Simulation summary

formula  case  theory  remark  result
OH-terminated α-cristobalite SiO2(101) with 4.9 single Si-OH groups per nm²  band of the bend of CH bonded to two C and Ru (mixed with the C-C stretch of CH bonded to two C and Ru; wag of CH2 bonded to two C; the highest in wavenumber of 8 such; 2 modes per cell) at the reacting site after the step Ru(chd)(CO)3 → Ru(chd)(CO)2* + CO (chd = 1,3-cyclohexadiene), cell covering 1.6 square nanometres  r2SCAN+rVV10  the product may have lower forms  weight of the assigned motion in the band 47 %
amorphous gallium zinc oxide with an atomic Ga:Zn ratio of 1:2  O atom (bonded to 4 Zn; 3.94 Å from the defect) at an O vacancy (charge +2; the missing O was bonded to 1 Ga and 3 Zn; nearest metals Zn at 2.3 Å, Zn at 2.4 Å, Zn at 2.7 Å, Ga at 3.0 Å and Ga at 3.5 Å)  r²SCAN  such values missed their lab check; a learned potential made the glass  ¹⁷O quadrupolar coupling constant C_Q -1.41 MHz; η (EFG) 0.40